formula, space group, case, functional, result
wurtzite AlN, -, biaxially strained by -0.8% in the (10-10) plane, DFT-PBEsol, "energy relative to the unstrained cell 1.733 meV/atom; mean in-plane stress, positive in tension -3.216 GPa"
MnCoB2, Pmn21, -1.2% uniaxial strain along [001], DFT-PBE, lattice constant a 3.030 Å; lattice constant b 5.332 Å; lattice constant c 3.964 Å; density 7.028 g/cm³; mean distance to the nearest neighbour 1.964 Å; shortest distance from B to its first shell of neighbours 1.821 Å
Al4Br7, R-3m, -, PET-MAD-S 1.6 (machine-learned potential), formation energy -0.9 eV per atom
ScTi6Nb, "P-6m2, no. 187", +1.5% [1-100]/[0001] shear strain, DFT-PBEsol, mean distance to the nearest neighbour 2.857 Å; shortest distance from Sc to its first shell of neighbours 2.903 Å; longest distance from Sc to its first shell of neighbours 2.942 Å